YPtAu4 (F-43m, #216) by SevenNet-l3i5 (machine-learned potential) → formation energy -0.4 eV per atom
RhNiSi3Ge (P2/m, #10) by HSE06 (remark: doubtful: it includes the strain energy of another functional's geometry) → formation energy -0.4 eV per atom
BaAgGa3 (I4mm, #107) by TM (remark: doubtful: the cell isn't fully relaxed) → formation energy -0.4 eV per atom
PdSe (P63/mmc, #194) by HSE06 (remark: doubtful: it includes the strain energy of another functional's geometry) → formation energy -0.3 eV per atom
C16H28N2O2Zn (C2, #5) by BEEF-vdW (remark: doubtful: the cell isn't fully relaxed) → formation energy -0.2 eV per atom
Ag2SnBiTe4 (Imma), Imma order with 46% unlike pairs by r²SCAN → formation energy -0.2 eV per atom
Sc2O2Se (Immm) by HSE06 (remark: doubtful: it includes the strain energy of another functional's geometry) → formation energy -3.2 eV per atom
Cd2HgSeTe2 (Imm2, #44) by GGA-PBEsol → formation energy -0.2 eV per atom
MgTiRh4Zn2 (I-4m2) by WC (remark: doubtful: it includes the strain energy of another functional's geometry) → formation energy -0.6 eV per atom
Hf2N2Se (P-3m1, #164) by HSE06 → formation energy -1.9 eV per atom
MgNiGe2 (Cmcm, #63) by BLYP (remark: doubtful: it includes the strain energy of another functional's geometry) → formation energy -0.1 eV per atom
Pd6Se (R-3m, #166) by RPA@r²SCAN → formation energy -0.1 eV per atom
Al3As2Se (P-3m1, #164) by HSE06 (remark: doubtful: it includes the strain energy of another functional's geometry) → formation energy -0.4 eV per atom
ordered GeS0.4Se0.2Te0.4 (R-3m, #166) by TPSS (remark: doubtful: it includes the strain energy of another functional's geometry) → formation energy -0.2 eV per atom
Ti4MnCo (Cmmm, #65) by RPA@r²SCAN → formation energy -0.2 eV per atom
WCo3 (R-3m, #166) by r²SCAN → formation energy 0.1 eV per atom